Simulation summary

Calculations on H2 adsorbed on amorphous Al₂O₃ at a coverage of 7.2 OH/nm² after conversion of one O-H* site to O-Mo(NMe₂)₃* by Mo(NMe₂)₄ with release of HNMe₂ (A = 1.11 nm² per cell) with r2SCAN+rVV10 (remark: not checked against measurements; a structure isn't fully relaxed; its electronic state is in doubt; one patch of a glass that a learned potential made; the precursor's own reaction is doubtful; the slab has a lower form) yield a molecular adsorption energy, E(surface + molecule) − E(surface) − E(molecule) of -0.07 eV.
With r2SCAN+rVV10, we obtain for tetrakis(ethylmethylamido)hafnium adsorbed on a full inhibitor layer of aniline (bound by aniline → C6H6N* + ½ H2; 2.0 per nm²), less one molecule per cell, on clean (110) surface of tungsten (A = 1.48 nm² per cell) (remark: not checked against measurements) a molecular adsorption energy, E(surface + molecule) − E(surface) − E(molecule) of -2.09 eV.
Calculations on tetrakis(dimethylamido)hafnium adsorbed on a full inhibitor layer of (dimethylamino)trimethylsilane (bound by SiMe3(NMe2) + H* → SiC3H9* + C2H7N; 2.5 per nm²) on amorphous HfO₂ with 6.7 OH/nm² (A = 1.19 nm² per cell) with ωB97M-V//r2SCAN+rVV10 (remark: not checked against measurements; one patch of a glass that a learned potential made) yield a molecular adsorption energy, E(surface + molecule) − E(surface) − E(molecule) of -1.10 eV.
With optB88-vdW//r2SCAN+rVV10, we obtain for MoOF4 adsorbed on a full inhibitor layer of butanethiol (bound by BuSH → C4H9S* + ½ H2; 5.9 per nm²), less one molecule per cell, on clean (110) surface of molybdenum (A = 1.54 nm² per cell) (remark: not checked against measurements; it binds more strongly between the inhibitors; the adsorbed precursor is ionized, so this holds only at about one per cell) a molecular adsorption energy, E(surface + molecule) − E(surface) − E(molecule) of -1.43 eV.
With r2SCAN+rVV10, we obtain for butylphosphonic acid adsorbed on amorphous SiO₂ with 4.1 OH/nm² (A = 1.45 nm² per cell) (remark: not checked against measurements; one patch of a glass that a learned potential made; the slab has a lower form) a molecular adsorption energy, E(surface + molecule) − E(surface) − E(molecule) of -1.62 eV.
With ωB97M-V//r2SCAN+rVV10, we obtain for Si2H6 adsorbed on amorphous Si₃N₄ with 4.3 NH₂ and 4.3 NH per 100 Å² of surface (A = 1.16 nm² per cell) (remark: not checked against measurements; one patch of a glass that a learned potential made; the slab has a lower form) a molecular adsorption energy, E(surface + molecule) − E(surface) − E(molecule) of -0.58 eV.
Calculations on (dimethylamino)trimethylsilane adsorbed on bare TiN(100) surface (A = 1.16 nm² per cell) with optB88-vdW//r2SCAN+rVV10 (remark: not checked against measurements) yield a molecular adsorption energy, E(surface + molecule) − E(surface) − E(molecule) of -1.16 eV.
With optB88-vdW//r2SCAN+rVV10, we obtain for tetrakis(tert-butoxo)hafnium adsorbed on a full inhibitor layer of pyridine (bound by pyridine → pyridine*; 2.5 per nm²), less one molecule per cell, on clean (0001) surface of ruthenium (A = 1.57 nm² per cell) (remark: not checked against measurements) a molecular adsorption energy, E(surface + molecule) − E(surface) − E(molecule) of -1.23 eV.